First-principles data

## In3P2As [No. 31]
r2SCAN+D4+SOC results
mean electron mass: 0.05 m_e

## Sr2Ca2Bi2S [No. 69]
r2SCAN meta-GGA results
mean electron mass: 0.27 m_e

## SrMgSe2 [No. 166]
HSE06 hybrid DFT results
remark: doubtful
mean electron mass: 0.19 m_e

## Cd5S4Se [No. 82]
BEEF-vdW results
mean electron mass: 0.12 m_e

## α-cristobalite GeO2 [P41212]
DFT (PBEsol) results
mean electron mass: 0.45 m_e

## Al5As2Sb3 [Cm]
DFT (PBEsol) results
mean electron mass: 0.36 m_e

## Ba4Te3Se [Im-3m]
MS-PBEl results
mean electron mass: 0.31 m_e

## Tl2O2ClBr [No. 25]
rVV10 results
mean electron mass: 0.16 m_e

## WMoS3Se [No. 6]
r2SCAN+rVV10 results
remark: doubtful
mean electron mass: 0.61 m_e

## InBN2 [No. 122]
HSEsol results
mean electron mass: 0.36 m_e

## ZnAlAsS [No. 160]
DFT (PBEsol) results
mean electron mass: 0.16 m_e

## Ca4GeTe3S2 [No. 1]
DFT-LDA results
remark: doubtful
mean electron mass: 0.40 m_e